Simulation summary

When Cd2SnGeN4 (Pmn2_1) is calculated with DFT-HSE06, the computed direct gap Eg^dir is 0.96 eV.